DFT results

[HSE06-D3(BJ)//r2SCAN+rVV10] α-quartz SiO2(10-10) with 7.6 vicinal silanols per nm², etch step (*O)2Si(OH)2 + H2O(g) + H2O(g) → (*O)Si(OH)3 + *OH + H2O(g) (H2O breaking the Si-O back bond, with a second H2O as the proton's relay; once the site has reacted with 1 H2O), 1.31 nm² cell: E_LUMO − E_vac of the slab (after the step, any gaseous product desorbed) = -1.43 eV
[DFT (r2SCAN)] polar orthorhombic (Pca21) HfO2 with Ce on 12.5% of the cation sites, (001) film at -2% biaxial strain, one quasi-random Hf28Ce4O64 cell, lowest unconstrained path found for polarization reversal in 32 formula units (remark: not checked against measurements): polarisation switching barrier = 43.0 meV per formula unit
[r2SCAN+rVV10] Si dangling bond back-bonded to three Si atoms near the HfO2/Si(001) interface, 0.6 Å into the Si from interface 1, the upper (001) face of Si against HfO2, total charge 0, reaction: Si-H + H′2 → Si-H′ + HH′ (remark: one path at one site in one model; an end point may not be fully relaxed; the same calculation in HSE06 missed its lab check): reaction energy, ΔE = 0.11 eV
[DFT (r2SCAN)] monoclinic HfO2, Si–Al complex (Si_Hf–Al_Hf), in its lowest form at each charge (remark: not checked against measurements): ΔV_rel (q = -1, EF = EV) = -3.5 Å³, relaxation volume in charge state -1 with the Fermi level at the conduction band minimum = -4.4 Å³, ∂E^f/∂ε_biax, (001) plane, tensile ε > 0, q = -1, EF = VBM = 302 meV/%, strain coefficient of the formation energy for uniaxial stress along [100], tension positive, charge state q = -1, EF = VBM = 62 meV/%
[DFT (r2SCAN)] Ti [P6_3/mmc], Pb_Ti at the unstable stacking fault along the 1/3[-12-10] slip path on (10-10) (remark: not checked against measurements; this method probably overstates the magnetism): segregation energy at the site closest to the fault plane (negative = bound) = -0.252 eV, ΔE_seg (most favorable site near the fault, negative = segregation favored) = -0.424 eV
[rev-vdW-DF2] Ru(0001) covered by a quarter monolayer of hcp-hollow O in a (2×2) structure, band of the symmetric C-H stretch of CH3 bonded to N (6 modes per cell) at the reacting site after the step Ti(NMe2)4 → Ti(NMe2)3* + NMe2*, 1.0 nm² cell (remark: the product may have lower forms): mean internuclear distance r of the bonds taking part in the stretch = 1.110 angstrom
[hybrid DFT (HSE06)] α-Al2O3 [R-3c], C–C complex (C_O–C_O), charge +1, spin 1/2, about C1 symmetry, nucleus: Al with 5 O at 1.86 to 1.98 Å and 1 C at 2.04 Å, 2.04 Å from the atom with the most spin: net spin within the atom's Voronoi cell = 0.033 electrons, s contribution to the site's PAW-sphere spin magnetisation = 0.008 electrons, p-projected spin magnetization within the atom's PAW sphere = 0.011 electrons, Nd↑ − Nd↓ in the atom's PAW sphere = 0.005 electrons
[transition-state theory on r2SCAN+rVV10] hydroxyl-covered β-Ga2O3(010) surface bearing 5.8 terminal and 5.8 bridging OH groups nm⁻², reaction O-SnMe3* + H2O → O-SnMe2(OH)* + CH4 (co-reactant's ligand exchange; following O-H* + SnMe4 → O-SnMe3* + CH4; the grafted Sn is bonded to one O of the surface), 1.37 nm² cell (remark: this method missed its lab check on barriers): base-10 logarithm of the per-site rate (s⁻¹, per free site) of barrier crossing from the gas at 1 Torr and 200 °C = -2.7, base-10 logarithm of the per-site rate (s⁻¹, per free site) of barrier crossing from the gas at 1 Torr and 300 °C = -2.1, base-10 logarithm of the per-site rate (s⁻¹, per free site) of barrier crossing from the gas at 1 Torr and 400 °C = -1.6, log10(k/s⁻¹) from the adsorbed state at 100 °C = -4.5, log10(k/s⁻¹) from the adsorbed state at 200 °C = -1.0, log10(k/s⁻¹) from the adsorbed state at 300 °C = 1.3
[DFT (r2SCAN)] a-In–Ga–Zn–O with cation ratio In:Ga:Zn = 1:3:6, O atom (bonded to 1 Ga and 2 Zn; 3.74 Å from the defect) at interstitial H (charge +1; as a hydroxyl; nearest metals Zn at 2.4 Å, Zn at 2.4 Å, Zn at 2.6 Å, Ga at 2.8 Å and Zn at 2.8 Å) (remark: such values missed their lab check; a learned potential made the glass; includes a lasting rearrangement of the glass; the sign means little, as η is near 1): ¹⁷O quadrupole coupling constant (C_Q) = -3.82 MHz, electric field gradient asymmetry parameter = 0.93
[HISS] V_O–F complex near the Al2O3/GaN(0001) interface, 4.8 Å into the amorphous Al2O3 from interface 1, the Ga face, (0001), of GaN against Al2O3 (remark: one site in one model; shallow levels aren't counted): stable charge state q for EF anywhere in the GaN band gap = 1 e
[LAK on r2SCAN geometries] amorphous In-Ga oxide (In:Ga = 2:1), In atom (bonded to 6 O; 2.77 Å from the defect) at interstitial H (charge -1; as a hydroxyl; nearest metals In at 2.6 Å, In at 2.8 Å, In at 2.8 Å, In at 2.8 Å and Ga at 2.8 Å) (remark: such values missed their lab check, which had only other elements; a learned potential made the glass; metals trap two of the electrons, and in HSE06 such forms are almost never as stable as charge +1; includes a lasting rearrangement of the glass): quadrupole coupling constant C_Q of ¹¹⁵In = -68 MHz
[LAK on r2SCAN geometries] a-In–Ga–Zn–O with cation ratio In:Ga:Zn = 3:1:1, metal with the most spin at an O vacancy holding one H (charge 0; with one electron trapped on metals) (remark: not checked against measurements; a learned potential made the glass; the isotropic part lacks core polarization; such forms are almost never the stable ones; most sites may ionize in a larger cell; some sites have a separate and much higher structure than the next lower charge's): isotropic part of the ¹¹⁵In hyperfine tensor, mean over 8 sites where that is In = 3772 MHz, isotropic ¹¹⁵In HFCC (minimum over 8 sites with In as that atom) = 2283 MHz, maximum ¹¹⁵In a_iso across the 8 sites where that metal is indium = 4924 MHz, variation (1σ) of the isotropic hyperfine coupling constant of the ¹¹⁵In nucleus over 8 sites where that metal is In = 1190 MHz